DFT results

Task: estimate the RPBE ΔSCF on r²SCAN+rVV10 geometries result for a surface Cu atom (bonded to 9 Cu, and to Si of the adsorbate; level with the adsorbate-free surface's top heavy atom; Cu-Cu 2.48 to 2.55 Å, Cu-adsorbate Si 2.73 Å) beside the adsorbed product of the step SiH2Cl2 → SiH2Cl* + Cl* on bare Cu(111) (coverage 1.14 per nm²) (remark: its lab check passed, but had no case like this; the product may have lower forms).
Answer: Cu 2p3/2 core-electron binding energy (CEBE) from E_F on a scale anchored to one measured line 932.62 eV and Cu 2p3/2 core-level shift with respect to the substrate line -0.19 eV